A neutral vacancy on the C sublattice in Mo2C in Pbcn, orthorhombic (removed C referred to the pure element) was studied in PBEsol on rescaled r²SCAN geometries (remark: not checked against measurements), where its E_f equals 1.1 eV.
Within r2SCAN, a neutral vacancy on the C sublattice in TiC in Fm-3m, cubic (removed C referred to the pure element) (remark: not checked against measurements) is found to have an E_f of 0.8 eV.
Within r2SCAN, a neutral vacancy on the C sublattice in HfC in Fm-3m, cubic (removed C referred to the pure element) (remark: not checked against measurements) is found to have an E_f of 1.5 eV.
A neutral vacancy on the N sublattice in AlTi2N in P63/mmc, hexagonal (removed N referred to the pure element) was studied in PBEsol on rescaled r²SCAN geometries (remark: not checked against measurements), where its E_f equals 5.1 eV.
Experimentally, W (Im-3m) has a vacancy formation energy of 4 eV (positron annihilation). A neutral W vacancy in W in Im-3m was studied in PBEsol on rescaled r²SCAN geometries (remark: not checked against measurements), where its E_f equals 3.4 eV.
A neutral vacancy on the Ta sublattice in TaSi2 in P6222, hexagonal (removed Ta referred to the pure element) was studied in PBEsol on rescaled r²SCAN geometries (remark: not checked against measurements), where its E_f equals 3.3 eV.
A neutral vacancy on the N sublattice in MoN in Pnma, orthorhombic (removed N referred to the pure element) was studied in RPBE on rescaled r²SCAN geometries (remark: not checked against measurements; the defect's cell may have distorted, which slightly raises its energy), where its E_f equals 1.4 eV.
A neutral vacancy on the Al sublattice in AlTiN2 in I41/amd, tetragonal (reconstructed, with one Ti atom moved from its own site to a site of Al, removed Al referred to the pure element) was studied in RPBE on rescaled r²SCAN geometries (remark: not checked against measurements), where its E_f equals 0.8 eV.
Within r²SCAN+rVV10 on rescaled r²SCAN geometries, a neutral vacancy on the Ru sublattice in Al3Ru2 in I4/mmm, tetragonal (removed Ru referred to the pure element) (remark: not checked against measurements) is found to have an E_f of 2.7 eV.
Within RPBE on rescaled r²SCAN geometries, a neutral vacancy on the C sublattice in NbC in Fm-3m, cubic (removed C referred to the pure element) (remark: not checked against measurements; the defect's cell may have distorted, which slightly raises its energy) is found to have an E_f of 0.0 eV.
Within RPBE on rescaled r²SCAN geometries, a neutral vacancy on the C sublattice in TaC in Fm-3m, cubic (removed C referred to the pure element) (remark: not checked against measurements) is found to have an E_f of 0.4 eV.
A neutral vacancy on the Hf sublattice in HfN in Fm-3m, cubic (removed Hf referred to the pure element) was studied in r²SCAN+rVV10 on rescaled r²SCAN geometries (remark: not checked against measurements), where its E_f equals 1.6 eV.
As measured, Al (Fm-3m) has a vacancy formation energy of 0.67 eV (monovacancy). Within r2SCAN, the neutral vacancy in Al in Fm-3m, cubic (remark: not checked against measurements) is found to have an E_f of 0.8 eV.
A neutral vacancy on the Co sublattice in CoSi in P213, cubic (removed Co referred to the pure element) was studied in RPBE on rescaled r²SCAN geometries (remark: not checked against measurements), where its E_f equals 1.4 eV.
A neutral Al vacancy in Ni3Al in Pm-3m (removed Al referred to the pure element) was studied in r2SCAN (remark: not checked against measurements; run without spin, though r2SCAN would give the crystal moments), where its E_f equals 3.9 eV.
A neutral vacancy on the Sc sublattice in ScAl3 in Pm-3m, cubic (removed Sc referred to the pure element) was studied in RPBE on rescaled r²SCAN geometries (remark: not checked against measurements), where its E_f equals 2.2 eV.